| Compound | Symmetry | System | Theory | Remark | Result |
|---|---|---|---|---|---|
| orthorhombic Si2Zr | Cmcm | free-standing (010) slab, 0.99 nm thick,, 6-atomic-layer slab, both surfaces Si-terminated, unrelaxed spacing of 2.14 Å to the subsurface Zr layer, T = 300 K, transport along [100] | r²SCAN | not checked against measurements | G_ball/W (ΔEF = -0.2 eV) 11.1 G₀/nm; G_ball/W (ΔEF = -0.1 eV) 11.3 G₀/nm; G_ball/W (ΔEF = +0.1 eV) 10.4 G₀/nm; G_ball/W (ΔEF = +0.2 eV) 8.82 G₀/nm |
| non-crystalline Ga-Zn oxide of metal composition Ga:Zn = 2:1 | - | O atom (neighbours Ga at 1.83 Å (which has 4 O), Ga at 1.88 Å (4 O), Ga at 1.94 Å (3 O); 3.88 Å from the defect) at an O vacancy holding one H (charge -1; as H on metal; the missing O was bonded to 2 Ga and 2 Zn; nearest metals Ga at 1.6 Å, Ga at 2.1 Å, Zn at 2.4 Å, Zn at 3.3 Å and Zn at 3.4 Å) | LAK on r2SCAN geometries | such values missed their lab check; a learned potential made the glass; metals trap two of the electrons; includes a lasting rearrangement of the glass | ¹⁷O C_Q 5.44 MHz; EFG asymmetry parameter η 0.15 |
| gas-phase ligand exchange Ti(N(CH3)2)2Cl2 + Al(CH3)3 → Ti(N(CH3)2)2(CH3)Cl + Al(CH3)2Cl | - | - | ωB97M-V//ωB97X-D3(BJ) | not checked against measurements | singlet TS enthalpy at 298 K with respect to the isolated reactants (step 1 of 2) -22.6 kJ mol⁻¹ |
| sp²-bonded a-BN with one extra Sb atom | - | charge state 0, averaged over cells | HSE06 on r2SCAN geometries | not checked against measurements; the glass is a bond-switching model; the guest binds to a flaw of the glass in some cells; a lower path may be missing; the glass settles at the lowest site, which raises the barrier; may be too low, as a lower state was found | migration barrier over 10 Å from the lowest-energy site 4.18 eV |